Simulation summary

We ran r2SCAN+rVV10 on Ni2AuAg (space group C2/m) (spin-paired calculation) (remark: doubtful: it includes the strain energy of another functional's geometry) and found that its energy with respect to the ferromagnetically initialized state is 48.12 meV per Ni atom.
We ran AM05 on PtNi6 (space group C2/m) (spin-paired calculation) (remark: doubtful: it includes the strain energy of another functional's geometry) and found that its energy with respect to the ferromagnetically initialized state is 39.80 meV per Ni atom.
We ran revPBE on PdNi (space group Pmmn) (alternating spin-up and spin-down (010) planes) (remark: doubtful: it includes the strain energy of another functional's geometry) and found that its energy with respect to the ferromagnetically initialized state is 101.5 meV per Ni atom.
We ran r²SCAN on BiNiO3 (bismuth nickelate) (space group R3c) (spin-paired calculation) (remark: doubtful: it includes the strain energy of another functional's geometry) and found that its energy with respect to the ferromagnetically initialized state is 294.7 meV per Ni atom.
We ran GGA-PBEsol on NiWO4 (nickel tungstate) (space group P2/c) (spin-paired calculation) and found that its energy with respect to the ferromagnetically initialized state is 427.9 meV per Ni atom.
We ran PW91 on Ni (nickel) (space group Fm-3m) (alternating spin-up and spin-down (001) planes) (remark: doubtful: it includes the strain energy of another functional's geometry) and found that its energy with respect to the ferromagnetically initialized state is 56.72 meV per Ni atom.
When Pd2NiCd (space group Pmm2) (alternating spin-up and spin-down (010) planes) is calculated with GGA-PBE (remark: doubtful: it includes the strain energy of another functional's geometry), the energy with respect to the ferromagnetically initialized state is 10.68 meV per Ni atom.
When NiAu (space group P4/mmm) (alternating spin-up and spin-down (100) planes) is calculated with r2SCAN+rVV10 (remark: doubtful: it includes the strain energy of another functional's geometry), the energy with respect to the ferromagnetically initialized state is 24.64 meV per Ni atom.
When Ni8CO (space group P4/mmm) (no spin) is calculated with GGA-PBE (remark: doubtful: it includes the strain energy of another functional's geometry), the energy with respect to the ferromagnetically initialized state is 12.55 meV per Ni atom.
We ran GGA-PBEsol on Ni8CN (space group P4/mmm) (no spin) (remark: doubtful: it includes the strain energy of another functional's geometry) and found that its energy with respect to the ferromagnetically initialized state is 8.25 meV per Ni atom.
We ran GGA-PBEsol on PtNi3 (space group R-3m) (spin-paired calculation) and found that its energy with respect to the ferromagnetically initialized state is 53.93 meV per Ni atom.
When NaNiO2 (space group Cmcm) (no spin) is calculated with r²SCAN (remark: doubtful: it includes the strain energy of another functional's geometry), the energy with respect to the ferromagnetically initialized state is 437.0 meV per Ni atom.
When gamma-nickel orthosilicate (alternating spin-up and spin-down (001) planes) is calculated with rSCAN (remark: doubtful: it includes the strain energy of another functional's geometry), the energy with respect to the ferromagnetically initialized state is 13.89 meV per Ni atom.
We ran GGA-PBE on NiCO3 (space group R-3c) (no spin) and found that its energy with respect to the ferromagnetically initialized state is 760.2 meV per Ni atom.
We ran r²SCAN on Ni3TeO6 (nickel orthotellurate) (space group R3) (spin-paired calculation) and found that its energy with respect to the ferromagnetically initialized state is 1228 meV per Ni atom.
When spinel MgNi2O4 (spin-paired calculation) is calculated with r²SCAN (remark: doubtful: it includes the strain energy of another functional's geometry), the energy with respect to the ferromagnetically initialized state is 410.0 meV per Ni atom.
When NiPt (space group R-3m) (spin-paired calculation) is calculated with GGA-PBE (remark: doubtful: it includes the strain energy of another functional's geometry), the energy with respect to the ferromagnetically initialized state is 73.46 meV per Ni atom.
We ran LDA (VWN) on trirutile-type nickel tantalate (alternating spin-up and spin-down (001) planes) (remark: doubtful: it includes the strain energy of another functional's geometry) and found that its energy with respect to the ferromagnetically initialized state is -4.54 meV per Ni atom.